Computed values

- FeNi$_{2}$W (P4/mmm): PET-OMat-S (machine-learned potential) formation energy 0.00 eV per atom
- SrCaMgH6 (P-3m1), 2 + 2 superlattice: PBEsol volume 10.8 Å³ per atom